According to LDA, C4H7I2NS2 [Cc] (P = 2.5 GPa) (remark: doubtful) has an effective mass of electrons of 7.05 m₀.